DFT results

| Compound | System | Theory | Remark | Result |
|---|---|---|---|---|
| clean tungsten (110) surface | reaction Ta(NtBu)(NMe2)3 → Ta(NtBu)(NMe2)2* + NMe2* (Ta(NtBu)(NMe2)3 = (tert-butylimido)tris(dimethylamido)tantalum) at a full inhibitor layer of aniline (bound by aniline → C6H6N* + ½ H2; 2.0 per nm²), 1.48 nm² cell | r²SCAN+rVV10 | - | Bader charge of the reacting W atom at the transition state 0.06 e; Bader charge of the reacting Ta atom at the transition state 2.43 e; Bader charge of the reacting N atom at the transition state -1.17 e |
| amorphous HfO2 with 6.7 OH/nm² | reaction O-H* + WF6 → O-WF5* + HF, 1.19 nm² cell | r²SCAN+rVV10 | one patch of a glass that a learned potential made | Bader charge of the reacting W atom at the transition state 3.41 e; Bader charge of the reacting F atom at the transition state -0.76 e |
| low-cristobalite SiO2(101) with 4.9 single silanol groups per square nanometre | reaction O-W(NtBu)2(NMe2)* + H2O → O-W(NtBu)2(OH)* + HNMe2 (co-reactant's ligand exchange; following O-H* + W(NtBu)2(NMe2)2 → O-W(NtBu)2(NMe2)* + HNMe2; the grafted W is bonded to one O of the surface), 1.63 nm² cell | r²SCAN+rVV10 | - | Bader charge of the reacting W atom at the transition state 2.58 e; Bader charge of the reacting N atom at the transition state -1.20 e |
| amorphous Al2O3 with 7.2 OH/nm² | reaction O-H* + WF6 → O-WF5* + HF, 1.11 nm² cell | r²SCAN+rVV10 | one patch of a glass that a learned potential made; other bonds change too; the slab has a lower form | Bader charge of the reacting W atom at the transition state 3.42 e; Bader charge of the reacting F atom at the transition state -0.78 e |
| amorphous WO3 with 4.1 OH per nm² (a model of tungsten's native oxide) | reaction [C2H3O2]* + HfCl4 → Cl* + [C2H3O2]HfCl3 at a full inhibitor layer of acetic acid (bound by AcOH + OH* → C2H3O2* + H2O; 3.4 per nm²), 1.46 nm² cell | r²SCAN+rVV10 | an unconfirmed saddle; one patch of a glass that a learned potential made | Bader charge of the reacting W atom at the transition state 3.02 e; Bader charge of the reacting O atom at the transition state -1.26 e; Bader charge of the reacting Hf atom at the transition state 2.52 e; Bader charge of the reacting Cl atom at the transition state -0.66 e |